- alpha-Al2O3 (R-3c), C on Al's site next to Ca on Al's site, charge -3, spin 1/2, about C1 symmetry, nucleus: O with 4 Al at 1.85 to 1.99 Å, 2.39 Å from the atom with the most spin: DFT-HSE06 principal ¹⁷O hyperfine value (smallest in size) -16.1 MHz, principal ¹⁷O hyperfine value (middle in size) -16.4 MHz, principal ¹⁷O hyperfine value (largest in size) -31.8 MHz, core-polarization part of the isotropic ¹⁷O hyperfine coupling 3.70 MHz
- rearranged F-containing amorphous SiO₂ after adsorption of 4.1 HF/nm², removal of one surface atom as H2O(g), surface unit cell of 1.45 nm²: rev-vdW-DF2//r2SCAN+rVV10 (remark: not checked against measurements; a rebuilt layer, which a real surface needn't reach; an upper bound; one patch of a glass that a learned potential made) removal energy (at the easiest site found, with any ligands taken from the surface) 0.78 eV
- 4H-SiC, Ptᵢ, direction-averaged, 4H stacking, uncharged defect: PBEsol (partly with r2SCAN force constants) + T-matrix and Boltzmann transport (remark: the same calculation in r2SCAN missed its lab check; rough, as it's largely extrapolated to long waves; from a small supercell, whose images affect the defect strongly) lattice thermal conductivity at 300 K (1e21 defects/cm³) 24.6 W/(m K)
- clean W(110), one impact of a neutral 25 eV Kr atom, normal impact on a slab at 0 K, aimed 0.1 Å away from the topmost W, with a top W atom 0.10 Å off the incident axis and another W, 2.1 Å deep, 1.48 Å off it, taken when the force acting on the projectile is strongest: RPBE on r2SCAN geometries (remark: not checked against measurements; one trajectory, not a mean) potential energy (relative to the slab at rest and the projectile far away) 19.31 eV
- clean Ru(0001), N atom (bonded to 2 C and Hf) of intact adsorbed Hf(NEt2)4, coverage = 0.63/nm2: RPBE ΔSCF on r2SCAN+rVV10 geometries (remark: its lab check passed, but had no case like this; the hole is probably overscreened in this small cell; a charge-transfer final state, so the main line may lie higher) core-level N 1s binding energy (from the Fermi level, calibrated to one measured line) 397.79 eV
- Sc(acac)3 adsorbed on Al/Sc-terminated Al3Sc(111) precovered with 2.5 CH3CH(CH2)CH3 per nm², 2.03 nm² cell, acac: acetylacetonate: optB88-vdW//rev-vdW-DF2 (remark: a rough estimate, and no saddle) energy to press the molecule through the layer, relative to the gas -0.02 eV
- Si dangling bond with three O back-bonds plus an added S atom near the interface between SiO₂ and Si(110), 4.3 Å into the a-SiO₂ from interface 2: DFT-r2SCAN (remark: one site in one model; the site was built around H, so may be tight; a lower structure may be missing; not checked against measurements) binding energy (positive if bound) relative to a free S atom (charge 0 before and after) 3.66 eV, binding energy (positive if bound) relative to a free S atom (Fermi level at the VBM of Si) 3.12 eV, binding energy (positive if bound) relative to a free S atom (Fermi level at mid-gap of Si) 3.57 eV, binding energy (positive if bound) relative to a free S atom (Fermi level at the CBM of Si) 4.11 eV
- adsorbate-free θ-phase TaN(0001) with Ta as the top layer, ordered monolayer of the phosphonic acid C10H6F17O3P (R-PO(OH)2 → RPO3H* + ½ H2, R = 1H,1H,2H,2H-perfluorodecyl), grafting density 3.36 molecules/nm², 1 per simulation cell: rev-vdW-DF2 (remark: not checked against measurements) work function of the uncoated surface 5.30 eV